Simulation summary

crystal	space group	case	measured	theory	remark	result
Hf5Sn3	P63/mcm	Nb substituting for Hf (8-fold site), 1 in 20	-	HSE06	-	density of states within about 0.4 eV of the Fermi level 0.436 states/eV per atom
Al<sub>4</sub>Pt<sub>3</sub>IrSr<sub>2</sub>	P-4m2	neutral strontium vacancy defect, 30-atom supercell	-	HSE06	-	density of states within about 0.4 eV of the Fermi level 0.312 states/eV per atom
PtV2Te6	-	neutral Te vacancy (next to 1 Pt and 2 V) in a sheet, 27-atom cell	-	MS-B86bl	-	density of states within about 0.4 eV of the Fermi level 0.411 states/eV per atom; spin polarisation near the Fermi level 48.02 %; largest spin moment on one atom 1.850 μB
D03 trimanganese silicide	-	-	ordered moment 2 μB (Heusler type, for Mn, Mn I site, approximate)	r²SCAN	doubtful: the run may have ended in a false, metastable or unconverged electronic or spin state	density of states within about 0.4 eV of the Fermi level 0.610 states/eV per atom; spin polarisation near the Fermi level -42.52 %; largest spin moment on one atom 1.653 μB
Ba3MgO	Pm-3m	N substituting for O, 1 in 8	-	PBEsol	-	density of states within about 0.4 eV of the Fermi level 0.930 states/eV per atom
ordered Pt<sub>3</sub>Si<sub>0.25</sub>Ge<sub>0.75</sub>	Cm	-	-	r²SCAN	-	density of states within about 0.4 eV of the Fermi level 0.325 states/eV per atom; energy of mixing from Pt3Si and Pt3Ge in the C2/m structure 2.833 meV/atom
SnGaMg<sub>14</sub>	P-6m2	neutral antisite gallium on the magnesium sublattice (next to 2 Ga and 10 Mg), 32-atom supercell	-	PBEsol	-	density of states within about 0.4 eV of the Fermi level 0.418 states/eV per atom
MoTaTe<sub>4</sub>	Pmn2<sub>1</sub>	-	-	r2SCAN+SOC	-	density of states within about 0.4 eV of the Fermi level 0.398 states/eV per atom
In<sub>6</sub>Ir	P4/mmm	copper-on-iridium substitution, 1-in-4 replacement	-	PBEsol	-	density of states within about 0.4 eV of the Fermi level 0.470 states/eV per atom
ordered ScVGe<sub>0.5</sub>Si<sub>0.5</sub>	P4mm	arsenic-on-germanium substitution, 1-in-4 replacement	-	r2SCAN+D3(BJ)-ATM	-	density of states within about 0.4 eV of the Fermi level 0.598 states/eV per atom; spin polarisation near the Fermi level 2.92 %; net spin moment of the cell 4.873 μB; largest spin moment on one atom 0.280 μB
Pt<sub>9</sub>ZrMg<sub>2</sub>	P4/mmm	-	-	OFR2	-	density of states within about 0.4 eV of the Fermi level 0.701 states/eV per atom
Al<sub>3</sub>NiPt<sub>2</sub>TiHf<sub>2</sub>	Amm2	-	-	HSE06	-	density of states within about 0.4 eV of the Fermi level 0.268 states/eV per atom; shear modulus (Hill average) 86.61 GPa; Young's modulus (Hill average) 221.7 GPa; highest zone-centre vibration of the computed cell 328.6 cm⁻¹; Poisson's ratio (Hill average) 0.280; longitudinal speed of sound in a polycrystal 5.167 km/s
SnLaMg	P6<sub>3</sub>/mmc	arsenic-on-tin substitution, 1-in-12 replacement	-	r²SCAN	-	density of states within about 0.4 eV of the Fermi level 0.299 states/eV per atom
Ag<sub>2</sub>FeLa<sub>5</sub>	Pbam	-	-	LDA	-	density of states within about 0.4 eV of the Fermi level 1.167 states/eV per atom
B20 AlPt	P2<sub>1</sub>3	vanadium-on-platinum substitution, 1-in-16 replacement	-	AM05	-	density of states within about 0.4 eV of the Fermi level 0.266 states/eV per atom; spin polarisation near the Fermi level 19.36 %; net spin moment of the cell 3.071 μB; largest spin moment on one atom 2.103 μB
BiCaBa<sub>2</sub>O<sub>6</sub>	R-3	neutral barium vacancy defect, 30-atom supercell	-	HSE12	-	density of states within about 0.4 eV of the Fermi level 0.616 states/eV per atom
Ni<sub>4</sub>Pt<sub>5</sub>CoFe<sub>2</sub>	P1	-	-	r²SCAN	-	density of states within about 0.4 eV of the Fermi level 0.745 states/eV per atom; spin polarisation near the Fermi level -57.89 %; largest spin moment on one atom 3.365 μB; energy of mixing from FePt3Ni2 and FeCo3Ni2 in the P-1 structure -9.738 meV/atom
MoW<sub>5</sub>N<sub>6</sub>	P3m1	niobium-on-tungsten substitution (site 5 of 5), 1-in-20 replacement	-	HSE06	-	density of states within about 0.4 eV of the Fermi level 0.536 states/eV per atom
WNb<sub>2</sub>TaS<sub>8</sub>	P-6m2	selenium-on-sulfur substitution (site 3 of 4), 1-in-32 replacement	-	r2SCAN+D3(BJ)	doubtful: the cells may differ in a second way, such as a distortion that only some of them made, so their differences needn't come from the stated change	density of states within about 0.4 eV of the Fermi level 0.478 states/eV per atom
Ga₅RuU	P4/mmm	Au_Ru, with 25% gold	-	PBEsol	not the ground state; doubtful	density of states within about 0.4 eV of the Fermi level 0.877 states/eV per atom; largest spin moment on one atom 0.002 μB; spin polarisation near the Fermi level -0.37 %
CoHf<sub>2</sub>Si<sub>2</sub>	C2/m	germanium-on-silicon substitution (next to 3 Co, 5 Hf and 1 Si), 1-in-12 replacement	-	HSE12s	-	density of states within about 0.4 eV of the Fermi level 0.439 states/eV per atom
TiZr<sub>2</sub>Te<sub>6</sub>	-	neutral antisite zirconium on the tellurium sublattice (next to 2 Ti and 1 Zr) in a sheet, 27-atom supercell	-	r²SCAN	-	density of states within about 0.4 eV of the Fermi level 0.528 states/eV per atom
Bi<sub>3</sub>Ba<sub>6</sub>O<sub>2</sub>	I4/mmm	-	-	BEEF-vdW	-	density of states within about 0.4 eV of the Fermi level 0.684 states/eV per atom
TiNbCo4Al2	P-4m2	Ta substituting for Ti, 1 in 4	-	vdW-DF	-	density of states within about 0.4 eV of the Fermi level 0.884 states/eV per atom
TiPtSTe3	P3m1	P substituting for S, 1 in 4	-	r2SCAN+D3(BJ)	-	density of states within about 0.4 eV of the Fermi level 0.368 states/eV per atom; net spin moment of the cell 0.000 μB; largest spin moment on one atom 0.000 μB
Pt<sub>9</sub>Ti<sub>2</sub>Ge	P4/mmm	neutral antisite titanium on the platinum sublattice (site 2 of 4), 24-atom supercell	-	HSE06	-	density of states within about 0.4 eV of the Fermi level 0.393 states/eV per atom
BaPdAg2In4	R-3m	Cu substituting for Pd, 1 in 4	-	BEEF-vdW	-	density of states within about 0.4 eV of the Fermi level 0.417 states/eV per atom
Pt2CuZn	P4/mmm	Li substituting for Cu, 1 in 8	-	HSE06	-	density of states within about 0.4 eV of the Fermi level 0.282 states/eV per atom
C54 titanium disilicide	Fddd	chromium-on-silicon substitution, 1-in-24 replacement	-	PBEsol	-	density of states within about 0.4 eV of the Fermi level 0.439 states/eV per atom
Ti<sub>3</sub>Si	Pm-3n	hafnium-on-titanium substitution, 1-in-24 replacement	-	r2SCAN+SOC	-	density of states within about 0.4 eV of the Fermi level 1.316 states/eV per atom
HfPdSi	P21/m	neutral Hf vacancy (next to 5 Hf, 5 Pd and 5 Si), 36-atom cell	-	HISS	-	density of states within about 0.4 eV of the Fermi level 0.228 states/eV per atom
Ga<sub>3</sub>NPAs	Cm	antimony-on-arsenic substitution (site 1 of 2), 1-in-6 replacement	-	LDA	-	density of states within about 0.4 eV of the Fermi level 0.051 states/eV per atom